DFT results

bcc Mo(100)/orthorhombic TiSi(210) interface; r2SCAN+rVV10; W_sep 3.98 J m⁻²; minimum distance across the interface d_min 2.39 Å; contact potential -0.432 eV
fcc Pt(100)/orthorhombic Y3Ge5(001) interface; r2SCAN+rVV10; W_sep 5.00 J m⁻²; minimum distance across the interface d_min 2.43 Å; contact potential 1.36 eV
monoclinic HfSe3(101)/tetragonal PdSe(001) interface; r2SCAN+rVV10; W_sep 0.642 J m⁻²; minimum distance across the interface d_min 2.45 Å; interface dipole potential -0.129 eV
cubic ZnS(100)/tetragonal AlInAs2(001) [zincblende (100)] interface; r2SCAN+rVV10; W_sep 0.661 J m⁻²; minimum distance across the interface d_min 2.43 Å; interface dipole potential 0.318 eV
tetragonal WO3(001)/TiO2(112) [I4_1/amd] interface; r2SCAN+rVV10; W_sep 1.30 J m⁻²; minimum distance across the interface d_min 1.95 Å; interface dipole potential -0.301 eV
Fm-3m LiI(110) on R3m GeTe(11-20); r2SCAN+rVV10; W_sep 0.541 J m⁻²; minimum distance across the interface d_min 2.99 Å; interface dipole potential -0.401 eV
hexagonal Sr(10-11)/orthorhombic CoGe2(110) interface; r2SCAN+rVV10; W_sep 2.15 J m⁻²; minimum distance across the interface d_min 2.99 Å; contact potential -2.12 eV
Fm-3m KF(100) on Fm-3m NaF(100); r2SCAN+rVV10; W_sep 0.238 J m⁻²; minimum distance across the interface d_min 2.36 Å; interface dipole potential -0.603 eV
Y2O3(110) with a V(110) overlayer; r2SCAN+rVV10 (remark: this method failed a lab check: a work of adhesion's change between two substrates); W_sep 1.72 J m⁻²; work of adhesion Wad (at most 2γ_metal) 1.72 J m⁻²; Young contact angle θY 114 deg
hexagonal NbN(10-10)/hexagonal AlN(10-10) interface; r2SCAN+rVV10 (remark: this method failed a lab check: work of separation); W_sep 1.35 J m⁻²
cubic CaF2(111)/orthorhombic antiperovskite Ca3AsN(110) interface, fit 3; r2SCAN+rVV10; W_sep 0.507 J m⁻²; minimum distance across the interface d_min 2.28 Å; interface dipole potential -0.458 eV
Pm-3m SrTiO3(100) on F-43m CuI(100); r2SCAN+rVV10; W_sep 0.654 J m⁻²; minimum distance across the interface d_min 1.89 Å; interface dipole potential -2.79 eV
antifluorite Li2O(111)/hexagonal WSe2(0001) interface; r2SCAN+rVV10; W_sep 0.361 J m⁻²; minimum distance across the interface d_min 3.12 Å; interface dipole potential -0.617 eV
cubic Na2S(110)/orthorhombic SnS(100) interface, fit 2; r2SCAN+rVV10; W_sep 0.496 J m⁻²; minimum distance across the interface d_min 2.77 Å; interface dipole potential -0.826 eV
Fm-3m Cu(100) on Fm-3m NaF(100); r2SCAN+rVV10 (remark: this method failed a lab check: work of separation); W_sep 0.380 J m⁻²
SiO2(001) [P4_12_12]/tetragonal HfO2(100) interface, fit 3; r2SCAN+rVV10; W_sep 2.51 J m⁻²; minimum distance across the interface d_min 1.64 Å; interface dipole potential 3.21 eV
P63/mmc MoS2(0001) on R-3m Ca2AsI(0001); r2SCAN+rVV10; W_sep 0.155 J m⁻²; minimum distance across the interface d_min 3.71 Å; interface dipole potential 0.326 eV
B1 NaI(100)/cubic PbTe(100) interface; r2SCAN+rVV10; W_sep 0.451 J m⁻²; minimum distance across the interface d_min 3.24 Å; interface dipole potential -0.443 eV
hexagonal Ru(0001)/tetragonal TiSb2(110) interface, fit 4; r2SCAN+rVV10; W_sep 3.33 J m⁻²; minimum distance across the interface d_min 2.46 Å; contact potential 0.329 eV
corundum-type Al2O3(01−12) with a Fe(110) overlayer; r2SCAN+rVV10 (remark: this method failed a lab check: a work of adhesion's change between two substrates); W_sep 1.65 J m⁻²; work of adhesion Wad (at most 2γ_metal) 1.65 J m⁻²; Young contact angle θY 115 deg [observed: Fe on Al2O3 (α): work of adhesion = 0.8 J/m² (solid gamma-Fe, hydrogen atmosphere, high temperature, contact angle)]
cubic Li2S(111)/chalcopyrite CaGeN2(110) interface; r2SCAN+rVV10; W_sep 0.804 J m⁻²; minimum distance across the interface d_min 1.95 Å; interface dipole potential -0.222 eV
TiO2(101) [I4_1/amd]/orthorhombic K2PtS2(001) interface; r2SCAN+rVV10; W_sep 0.493 J m⁻²; minimum distance across the interface d_min 2.65 Å; interface dipole potential 2.73 eV
monoclinic Al2O3(100)/monoclinic Ga2O3(100) interface; r2SCAN+rVV10; W_sep 2.05 J m⁻²; minimum distance across the interface d_min 1.92 Å; interface dipole potential 0.156 eV
hexagonal BN(0001)/tetragonal Ca2ZnN2(110) interface; r2SCAN+rVV10; W_sep 0.450 J m⁻²; minimum distance across the interface d_min 1.63 Å; interface dipole potential 0.777 eV
orthorhombic Sr3Sn2O7(100)/cubic ScF3(100) interface; r2SCAN+rVV10; W_sep 1.76 J m⁻²; minimum distance across the interface d_min 2.08 Å; interface dipole potential -3.96 eV
W(110) on NbC(001) (rock salt structure); r2SCAN+rVV10; W_sep 3.96 J m⁻²; work of adhesion Wad (at most 2γ_metal) 3.96 J m⁻²; Young contact angle θY 89.4 deg; interfacial separation 1.44 Å
Fm-3m RbCl(100) on F-43m ZnTe(110); r2SCAN+rVV10; W_sep 0.176 J m⁻²; minimum distance across the interface d_min 2.36 Å; interface dipole potential -1.01 eV
cubic NaBr(100)/orthorhombic GeSe(100) interface; r2SCAN+rVV10; W_sep 0.249 J m⁻²; minimum distance across the interface d_min 3.43 Å; interface dipole potential -0.0393 eV
cubic K2SiF6(110)/orthorhombic MoO3(100) interface; r2SCAN+rVV10; W_sep 0.230 J m⁻²; minimum distance across the interface d_min 2.74 Å; interface dipole potential 0.148 eV
P4/mmm BaNb7O9(001) on Fm-3m Au(100); r2SCAN+rVV10; W_sep 1.39 J m⁻²; minimum distance across the interface d_min 2.79 Å; contact potential -2.38 eV
P4/nmm WO3(001) on Fm-3m CdO(100); r2SCAN+rVV10; W_sep 0.372 J m⁻²; minimum distance across the interface d_min 2.43 Å; interface dipole potential 1.73 eV
antifluorite Li2O(111)/cubic HfO2(111) interface; r2SCAN+rVV10; W_sep 0.387 J m⁻²; minimum distance across the interface d_min 2.33 Å; interface dipole potential -0.319 eV